Computed values

Crystal; Symmetry; Case; Functional; Remark; Result
aqueous oxidation of the Si-B bond of SiH2(OH)-BH3⁻ (a cluster model of boron-doped silicon) by H2SO5; -; stepwise oxidation mechanism, with 3 additional explicit waters, etchant as a preformed complex at 1 M; LC-ωPBE-D3(BJ)/SMD//B3LYP-D4; "this method missed its lab check; in ωB97M-V/SMD it lies below a neighboring minimum, so is no barrier from that side"; ΔG(TS3, H transfer) vs. separated reactants at 25 °C -3.8 kJ mol⁻¹
hexagonal VN; P-6m2; migration of the Cl interstitial, Cl on the N site with that atom kicked out in the ground state, along the fastest diffusion direction, [001]; PBEsol + harmonic transition-state theory on rescaled r²SCAN geometries and vibrations; "not checked against measurements; the lowest interstitial has a host atom off its site, which may take a high barrier to reach; in the undisturbed crystal it would dissolve less, bind to vacancies much more strongly and perhaps move faster; the small cell strains the interstitial, raising its energy; the small cell strains the saddle, raising its energy; one saddle of the network is mostly a move of host atoms, with an assumed prefactor; a lower path may have been missed; most of the impurity would be trapped at vacancies, so a measured diffusivity would be lower"; "log10 diffusivity (m²/s, T = 100 °C) -74.2; log10 diffusivity (m²/s, T = 400 °C) -44.0; log10 diffusivity (m²/s, T = 800 °C) -30.0; activation energy for diffusion from the Arrhenius slope at 400 °C 5.03 eV; base-10 logarithm of the Arrhenius prefactor for diffusion in m²/s at 400 °C -6.4"
cubic Y2O3; Ia-3; Ca_Y-Al_Y associate, charge 0, spin 1/2, on the Y site with 6 O at a mean 2.28 Å and the Y site with 6 O at a mean 2.28 Å, about C1 symmetry, nucleus: O with 2 Y at 2.22 to 2.28 Å and 1 Ca at 2.37 Å, with the most spin; HSE; a lower, rearranged state exists; "¹⁷O isotropic hyperfine coupling constant -41.5 MHz; uniaxial hyperfine constant b of the oxygen-17 nucleus (A∥ = a + 2b) -122 MHz; e²qQ/h for ¹⁷O -14.9 MHz; asymmetry parameter of the electric-field-gradient (EFG) tensor 0.06; Voronoi spin population of the atom 0.830 electrons; integrated s spin density inside the atomic PAW sphere 0.011 electrons"
shorted metal-ferroelectric-metal structure of Pca2_1 HfO2(111) with Ru(0001) as top and bottom electrodes; -; 6 cation planes thick, hcp Ru strained to fit the film, abrupt single-domain model, polarization counted from cubic fluorite, with 1/2 N added for each outermost cation at its top interface, polarized away from the top interface; RPBE on r²SCAN+rVV10 geometries; not checked against measurements; top-contact Schottky barrier for electrons minus that of the stoichiometric contact 0.35 eV
Co substituting for W at the coincidence interface of tetragonal WSi2(110) with Ti-terminated TiN(111); -; one solute per 0.71 nm² of interface, lattice-matched at 4:9 surface cells with a 0.2° twist, mismatch strain of 1.2% and 0.4% taken up by TiN; r²SCAN; "not checked against measurements; an idealized interface, with no sites tried inside the TiN; the conductor would break within itself first"; free-surface segregation energy (substitutional, bulk WSi2 reference, solute on the WSi2 fracture face, negative = binding) -2.67 eV
dehydrated a-SiO2 (strained, exposed Si sites, 1.4 free OH nm⁻²); -; Mo atom (bonded to 12 C, and to Si of the surface) of intact adsorbed Mo(C6H6)2, surface coverage 0.69 nm⁻²; HSE06 ΔSCF on r²SCAN+rVV10 geometries; "its lab check passed, but had no case like this; one small patch, and a learned potential made the glass; the surface is metastable, as it has a lower form; its calibration, in a metal, may not carry over; less sure for a transition metal in a compound"; Mo 3d5/2 core-level binding energy (CLBE, from the surface's pre-adsorption vacuum level, aligned to one measured peak) 234.37 eV
m-phase ZrO2 (P21/c) containing strontium at 3.12% and niobium at 6.25% of all cations; -; no applied stress, one SQS realization with cell contents Zr29Nb2SrO64; HSE06 on r²SCAN+rVV10 geometries; not checked against measurements; relative energy with respect to the ferroelectric Pca2_1 phase -54.3 meV per formula unit
tetragonal BaTiO3; P4mm; Rh_Ba; HSE; the perfect host is probably unstable at 0 K; "shortest Rh–O bond length, q = +3 1.86 Å; off-centre displacement of the Rh atom at charge +3 1.08 Å; shortest Rh–O bond length, q = +2 1.88 Å; off-centre displacement of the Rh atom at charge +2 1.04 Å; shortest Rh–O bond length, q = +1 1.90 Å; off-centre displacement of the Rh atom at charge +1 1.03 Å"
the aqueous equilibrium [Au(C2O4)(H2O)2]⁺ ⇌ [Au(C2O4)(OH)(H2O)] + H⁺; -; ligand, in any protonation state: oxalate; DLPNO-CCSD(T)/CBS//B3LYP-D4 plus ωB97M-V/SMD solvation with no outer waters and a literature proton hydration energy; "the same calculation in ωB97M-V/SMD missed its lab check; the method's mean absolute error on like measurements is 4.4 log units"; acid dissociation exponent at 25 °C -6.5
clean wurtzite ZnO(10-10); -; ordered monolayer of C6H6O (R-OH → RO* + H*, R = phenyl, H* on a surface anion), grafting density 2.39 molecules/nm², 2 per simulation cell; rev-vdW-DF2; this kind of calculation missed its lab check; monolayer height, measured from the uncoated surface's highest atom to the molecules' highest atom with H omitted 3.3 Å
cubic Nb; Im-3m; Cl_i, most favorable position, Cl 6-fold coordinated by Nb; r²SCAN; -; "minimum Cl-Nb distance 2.28 Å; shortest distance from Cl to any Nb site of the undistorted host lattice 1.66 Å"
α-Al2O3; R-3c; Y on Al's site next to a vacancy of O, net spin 0 μB at charge +2 and 1 μB at charge +1, in a metastable form at charge +2; DD-r²SCAN; -; "(+2/+1) defect level above the top of the valence band 4.29 eV; (+2/+1) defect level below the bottom of the conduction band 5.85 eV"
tetragonal SrTiO3; -; Au_Ti, charge 0, spin 1/2, about C1 symmetry, nucleus: O with 1 Ti at 1.97 Å, 1 Au at 1.99 Å and 3 Sr at 2.59 to 2.91 Å, 1.99 Å from the atom with the most spin; HSE; "this charge is never the stable one; some of the distortion may be the host's own"; "¹⁷O isotropic hyperfine coupling constant -12.6 MHz; uniaxial hyperfine constant b of the oxygen-17 nucleus (A∥ = a + 2b) -4.32 MHz; e²qQ/h for ¹⁷O -8.45 MHz; asymmetry parameter of the electric-field-gradient (EFG) tensor 0.01; Voronoi spin population of the atom 0.022 electrons; integrated s spin density inside the atomic PAW sphere 0.002 electrons"
clean Ge(111) 2×2 surface with Ge adatoms; -; "reaction Si4H10(g) → Si2H5* + Si2H5* (dissociative adsorption; Si2H5 goes to the Ge rest atom and Si2H5 to the Ge adatom) at an adatom and the nearest rest atom (bare Ge and bare Ge), surface cell area 1.66 nm²"; RPBE//r²SCAN+rVV10; not checked against measurements; "adsorption energy prior to reaction, negative for binding 0.35 eV; reaction energy with the separated reactants as the zero of energy, to the product -0.34 eV"
wurtzite GaN; -; Fe_Ga-Ca_Ga associate, most favourable atomic arrangement for each defect charge; r²SCAN; not checked against measurements; "charge-state -1 relaxation volume, Fermi level pinned to the valence band edge 11.7 Å^3; relaxation volume at charge -1, Fermi level at the bottom of the conduction band 6.0 Å^3; strain derivative of the defect formation energy, dE_f/dε, for biaxial tension in the (001) plane, q = -1, E_F at the VBM -240 meV/%; lowest slope of formation energy vs. tensile strain among defect orientations, uniaxial stress along [100], charge -1, Fermi level at the valence band maximum -83 meV/%; upper limit over orientations of the formation energy vs. tensile strain slope, uniaxial stress along [100], charge -1, Fermi energy at the valence band edge -77 meV/%"
arsenic vacancy (V_As) in the vicinity of the HfO2/GaAs(110) interface; -; 5.0 Å into the GaAs from interface 1, the upper (110) face of GaAs against HfO2, site bonded to 4 Ga; r²SCAN; "one site in one model; a metastable level in HSE06; the defect moves or rebonds away from this site; the same calculation in HSE06 missed its lab check"; "-1/-2 CTL relative to the GaAs VBM 0.82 eV; -2/-3 CTL relative to the GaAs VBM 0.48 eV"